{"formula": "amorphous Ga2O3", "case": "Ga atom (neighbours O at 1.91, 1.91, 1.95, 1.96, 1.98 and 2.29 Å; nearest metal Ga at 2.88 Å; 2.48 Å from the defect) at interstitial H (charge +1; as a hydroxyl; nearest metals Ga at 2.4 Å, Ga at 2.5 Å, Ga at 2.5 Å, Ga at 2.6 Å and Ga at 3.0 Å)", "xc": "LAK ΔSCF on r2SCAN geometries", "remark": "not checked against measurements; a learned potential made the glass; without the cell's charged background, about 0.2 eV higher per unit of positive charge", "Ga 2p chemical shift in binding energy, referenced to the average of all Ga sites in the defect-free film [eV]": -0.18}
{"formula": "amorphous multicomponent oxide with In, Ga and Zn cations in a mole ratio of 2:1:3", "case": "Zn atom (bonded to 4 O; 3.29 Å from the defect) at interstitial H (charge -1; as a hydroxyl; nearest metals Zn at 2.4 Å, Ga at 2.5 Å, Ga at 2.5 Å, Ga at 2.6 Å and Zn at 3.3 Å)", "xc": "LAK on r2SCAN geometries", "remark": "such values missed their lab check; a learned potential made the glass; metals trap two of the electrons, and in HSE06 such forms are almost never as stable as charge +1; includes a lasting rearrangement of the glass", "electric quadrupole interaction constant C_Q(⁶⁷Zn) [MHz]": 21.9}
{"formula": "ordered Hf0.5Zr0.5O2", "sg": "Pc", "case": "Ti_Hf–H_i pair, polar orthorhombic phase, Hf and Zr in alternate (001) planes, charge -3, spin 1, about C1 symmetry, nucleus: Hf with 7 O at 2.06 to 2.23 Å, 3.47 Å from the atom with the most spin", "xc": "HSE", "remark": "hardly checked against measurements for such a metal; the isotropic part lacks core polarization", "isotropic hyperfine coupling constant of ¹⁷⁷Hf [MHz]": 4.85, "¹⁷⁷Hf anisotropic hyperfine parameter b (A∥ = a + 2b) [MHz]": -0.14}
{"formula": "bare (0001)-oriented titanium surface", "case": "ordered monolayer of the carboxylic acid C13H26O2 (R-COOH → RCOO* + ½ H2, R = dodecyl)", "xc": "optB88-vdW on rev-vdW-DF2 geometries", "remark": "this kind of calculation missed its lab check; r2SCAN+rVV10's magnetism here may be an artefact; at one density or more, a carboxylate has bent over, and binds through its carbon too; at one density or more, without spin, though the layer may be magnetic", "energetically most favorable coverage on a per-molecule basis (out of 3.85, 4.49 and 5.39) [molecules/nm²]": 4.49}
{"formula": "bare C54-TiSi2(001)", "case": "surface Ti atom (bonded to 8 Si, and to Br of the adsorbate; 0.1 Å above the adsorbate-free surface's top heavy atom; one of 2 alike) beside intact adsorbed TiBr4, coverage 0.64 per nm²", "xc": "r2SCAN ΔSCF on r2SCAN+rVV10 geometries", "remark": "its lab check passed, but had no case like this; the thin slab distorts; the surface is metastable, as it has a lower form; partly dissociated, with a bond stretched by over 18%", "Ti 2p3/2 CLS relative to the substrate component [eV]": 0.72, "initial-state component of the Ti 2p3/2 binding energy shift with respect to the substrate line [eV]": 1.04, "Ti 2p3/2 core-level shift from the substrate line (final-state part only) [eV]": -0.32}
{"formula": "perovskite SrZrO3 with 2 K for Sr and 1 O vacancy in 8 formula units", "case": "lowest arrangement found, stress-free, space group Pm, pseudocubic axes a ≤ b ≤ c", "xc": "LDA", "remark": "the same calculation in PBEsol on the r2SCAN+rVV10 structure missed its lab check", "ε∞,aa": 4.54, "ε∞ (E ∥ b)": 4.49, "high-frequency dielectric constant along c": 4.60}
{"formula": "zinc-blende AlAs", "sg": "F-43m", "case": "Be on Al's site next to interstitial H, charge 0, C3v symmetry, atom: the defect's Be, with 1 H and 3 As as neighbours", "xc": "r²SCAN", "Einstein frequency along the stiffest axis (all other atoms fixed) [1/cm]": 515, "ν̃_E (intermediate-stiffness axis, all other atoms fixed) [1/cm]": 514, "lowest vibrational wavenumber from the single-atom partial Hessian (all other atoms frozen) [1/cm]": 304}
{"formula": "H interstitial in 3:1:2 (In:Hf:Zn) amorphous In-Hf-Zn oxide", "case": "145-atom supercell, sample 5, EF at the CBM, referenced to ½H2", "xc": "DD-PBE0", "remark": "a learned potential made the glass; not checked against measurements", "formation energy at the most stable site in charge state +1 [eV]": -0.41, "lowest formation energy over sites at charge -1, considering only hydride configurations at -1 [eV]": 0.19}
{"formula": "Ni substituting for Si at the (112)[1-10] symmetric tilt grain boundary in C11b MoSi2", "case": "one solute atom per 0.82 nm²", "xc": "RPBE", "remark": "not checked against measurements", "effect of solute on work of separation, per solute atom, Rice-Wang (positive = cohesion-enhancing, negative = embrittling), ground-state solute site on either fracture surface [eV]": 0.28}
{"formula": "non-crystalline In-Ga oxide of metal composition In:Ga = 3:1", "case": "nearest metal to an H on metal at an O vacancy holding one H (charge -1; with two electrons trapped on metals)", "xc": "HSE06 on r2SCAN geometries", "remark": "such values missed their lab check; a learned potential made the glass; most sites may ionize in a larger cell; some sites aren't minima in HSE06; some sites include a lasting rearrangement of the glass; most sites are probably less stable than at charge +1", "absolute ⁷¹Ga C_Q (mean of 7 sites where that metal is Ga) [MHz]": 17.0, "⁷¹Ga QCC magnitude (C_Q), min. of 7 sites where the metal is Ga [MHz]": 11.2, "⁷¹Ga QCC magnitude (C_Q), max. of 7 sites where the metal is Ga [MHz]": 23.6, "1σ spread of the ⁷¹Ga NQCC (C_Q, absolute value) across 7 Ga-occupied sites [MHz]": 4.1}
{"formula": "HfSiO4 (hafnium silicate)", "sg": "I4_1/amd", "case": "N_O–V_O pair, defect charge +3, C1 point symmetry", "xc": "HSE06 at r2SCAN's lattice", "nitrogen–oxygen bond distance in the defect center [angstrom]": 1.523}
{"formula": "4H-polytype SiC(0001) with every topmost Si atom bearing one OH", "case": "ordered monolayer of the aminosilane C8H21NSi (O-H* + R-SiMe2(NMe2) → O-SiMe2R* + HNMe2, R = butyl), surface density 3.05 molecules per nm², 1 in each cell", "xc": "BEEF-vdW on rev-vdW-DF2 geometries", "remark": "this kind of calculation missed its lab check; on the hexagonally stacked one of this polytype's two terraces; such changes were mostly too negative; the uncoated slab has two close forms, which differ in work function; the reference surface relaxed to a lower form", "coating-induced vacuum level shift without band bending [eV]": -0.23}
{"formula": "gas-phase dissociative electron attachment e⁻ + PCl2(OtBu) → PCl(OtBu) + Cl⁻", "xc": "CCSD(T)//ωB97X-D3(BJ)", "remark": "not checked against measurements", "thermochemical threshold at 0 K [eV]": -0.09}
{"formula": "F at the Σ5 (310)[001] symmetric tilt grain boundary in fcc Al", "case": "0.99 solutes per nm² of boundary", "xc": "GGA-PBEsol", "remark": "the same calculation in r2SCAN missed its lab check", "segregation energy at the most stable site, relative to the most stable site in bulk Al (negative = bound) [eV]": -0.55}
{"formula": "atomic Al adsorbed on Al-terminated RuAl(100) precovered with 14.9 Al per nm²", "case": "1.07 nm² cell", "xc": "rev-vdW-DF2", "remark": "the layer is metastable", "Bader charge on the adsorbate (net) [e]": 0.08, "change in surface work function after adsorption [eV]": 0.02, "wavenumber of the stiffest harmonic adsorbate mode [1/cm]": 209}
{"formula": "NiAl3 (nickel trialuminide)", "sg": "Pnma", "case": "cementite structure with lattice parameters c < a < b, shear on the (010) plane in the [100] direction, remaining stresses relaxed to zero", "xc": "RPBE", "remark": "the same calculation in r2SCAN missed its lab check", "ideal shear strength τ_max (first peak of true stress vs. strain) [GPa]": 9.23}
{"formula": "MoP (molybdenum phosphide)", "sg": "P-6m2", "case": "Sn dissolved, rich limits from the elemental reference phases or the onset of spontaneous vacancy formation, neglecting secondary compound phases", "xc": "optB86b-vdW on r2SCAN geometries", "remark": "not checked against measurements", "equilibrium interstitial diffusion activation energy Q in the Mo-rich limit, measured from its lowest-energy site [eV]": 8.87, "equilibrium interstitial diffusion activation energy Q in the P-rich limit, measured from its lowest-energy site [eV]": 7.50}
{"formula": "amorphous multicomponent oxide with In, Ga and Zn cations in a mole ratio of 1:3:6", "case": "O atom (bonded to 1 Ga and 3 Zn; 3.63 Å from the defect) at an O vacancy (charge 0; the missing O was bonded to 1 Ga and 3 Zn; nearest metals Zn at 1.5 Å, Ga at 2.2 Å, Zn at 2.4 Å, Zn at 2.6 Å and Ga at 3.1 Å)", "xc": "LAK on r2SCAN geometries", "remark": "such values missed their lab check; a learned potential made the glass; it may ionize in a larger cell", "¹⁷O NMR quadrupolar coupling parameter C_Q [MHz]": 2.21}
{"formula": "an extra Co atom in amorphous HfAl2O5", "case": "mean over cells' lowest sites", "xc": "PBEsol on r2SCAN geometries", "remark": "not checked against measurements; a learned potential made the glass", "charge-state transition level (+3/+2) referenced to the VBM [eV]": 0.76, "charge-state transition level (+2/+1) referenced to the VBM [eV]": 2.19, "charge-state transition level (+1/0) referenced to the VBM [eV]": 3.12}
{"formula": "reaction Ir(MeCp)(cod)* → Ir(cyclo[C(CH2)CHCHCHCH])(cod)* + H* on Ir(211) precovered with 7.7 O per nm²", "case": "1.82 nm² cell, cod: 1,5-cyclooctadiene", "xc": "harmonic transition-state theory on rev-vdW-DF2", "remark": "this method missed its lab check on clean surfaces' barriers; an adsorbed state may be short-lived; may be too fast, as any rise to the separated fragments isn't counted", "log10(kf/s⁻¹) at 200 °C": 0.9, "log10(kf/s⁻¹) at 300 °C": 2.6, "log10(kf/s⁻¹) at 400 °C": 3.8}
{"formula": "Ru(0001) with no preadsorbed species", "case": "gain peak (mostly the C-H stretch of CH3 bonded to C; the lower in wavenumber of 2 such) in the infrared difference spectrum (after less before, reacting groups only, field normal to the surface, 20 cm-1 line width) of the step Cu(acac)2 → Cu(acac)* + acac*, lateral cell size 1.0 nm²", "xc": "r2SCAN+rVV10", "remark": "such values missed their lab check in r2SCAN+rVV10; the product may have lower forms", "harmonic normal-mode frequency [1/cm]": 2688}
{"formula": "interstitial hydrogen in amorphous indium germanium oxide (In:Ge = 5:1)", "case": "mean over 14 sites with 3 In around the hydroxyl's O, Fermi level at the conduction band minimum, against ½H2", "xc": "HSE", "remark": "a learned potential made the glass; not checked against measurements", "E_f (q = +1) [eV]": -1.19}
{"formula": "unsupported (010) nanosheet comprising 6 cationic layers of orthorhombic Pca21-Hf0.5Zr0.5O2", "case": "polar axis c, Hf and Zr in alternate planes, 2×1 cell, bare, doped with 1 Sr for Hf and 1 O vacancy per 53 Å² cell, dopants in the second cation layer", "xc": "PBEsol on r2SCAN+rVV10 geometries", "remark": "not checked against measurements", "solution energy E_sol referenced to NaCl-type SrO and monoclinic HfO2 [eV per Sr]": 0.084, "change in the vacuum level difference across the slab relative to the undoped slab (surface closer to the dopants minus surface farther away) [eV]": -0.71}
{"formula": "Mo", "sg": "Im-3m", "case": "cleavage through a sheet of interstitial He in the (100) plane, 2.52 He per nm² or 1 per 4 primitive cells of the plane, neutral cell, cut between atomic planes 1.58 Å apart", "xc": "RPBE on rescaled r2SCAN geometries", "remark": "not checked against measurements; may be of another magnetic state", "change in work of separation per He solute atom vs. the undoped crystal, without surface relaxation [eV]": -4.53, "critical stress σc for rigid cleavage, estimated at the r²SCAN peak-stress opening [GPa]": 26.5, "relative shift of the maximum traction from the pure-crystal value, estimated at the opening of maximum traction in r2SCAN [%]": -28.6}